Formula	Symmetry	Case	Functional	Remark	γ_surf [J/m2]
(101)-oriented tetragonal Ta₅Fe surface	P4/mmm	9.1 Å thin film	r2SCAN+rVV10	doubtful: it includes the strain energy of another functional's geometry	3.2